Simulation summary

We ran SevenNet-0 (machine-learned potential) on a (11-20)-oriented surface of ruthenium monoboride (RuB) [P-6m2] (9.9 Å thin film) and found that its γ_surf is 2.40 J/m2.
We ran PET-OMAD-S (machine-learned potential) on Ge_Sb in Al2In2As3Sb [P3m1] (1 out of 4) and found that its substitution energy E_sub is 0.68 eV.
We ran PBEsol on the (111) surface of L12 ZrAl3 [Pm-3m] (7.1 Å film) and found that its DOS within ~0.2 eV of EF is 0.490 states/eV per atom.
When Cr_Al in γ-titanium aluminide [P4/mmm] (1 out of 16) is calculated with PBEsol, the DOS within ~0.4 eV of EF is 0.883 states/eV per atom.
We ran PBEsol on the (001) surface of Au2Ag8In [C2/m] (6.2 Å film) and found that its DOS within ~0.2 eV of EF is 0.349 states/eV per atom.
We ran PBEsol on Ru2LaSiAs(100) [I4mm] (12.6 Å thin film) and found that its workfunction is 4.10 eV.
When Zn2AuMg [I-4m2] is calculated with LDA, the calculated band gap is 0.00 eV.
When neutral In_Hg (11-fold site) in InHg10Ba3 [C2/m] (28-atom simulation cell) is calculated with PBEsol, the DOS within ~0.4 eV of EF is 0.472 states/eV per atom.
When GaCu2Y2(100) [Cmmm] (8.1 Å thin film) is calculated with PBEsol, the DOS within ~0.2 eV of EF is 0.855 states/eV per atom.
When Br_Se (site 2 of 4) in GaInSe2 [P-6m2] (1 out of 24) is calculated with r²SCAN+D3(BJ), the a-axis lattice constant is 3.908 Å, the mean distance between the dopant and its 3 nearest neighbours is 2.696 Å and the lattice volume change on a per-atom basis is 0.908 %.
We ran PBEsol on neutral In_P (next to 4 Al) in Al5InP6 [C222] (24-atom simulation cell) (remark: doubtful) and found that its net spin magnetic moment per cell is 0.359 Bohr magnetons and its highest spin moment of any atom is 0.067 Bohr magnetons.
We ran r²SCAN on PdRuZr2(110) [P4/mmm] (9.1 Å thin film) and found that its average nearest-neighbor distance is 2.740 Å, its extent of the slab's atomic coordinates along the surface normal is 7.044 Å and its shortest interatomic distance is 2.627 Å.